Computed values

At the HISS level, Li2ZrF6(11-20) (P-31m) (film thickness 5.0 Å) shows an electron affinity of 1.4 eV.
At the DFT (PBEsol) level, Sr2TaN3(001) (C2/c) (film thickness 18.7 Å) shows an electron affinity of 2.2 eV.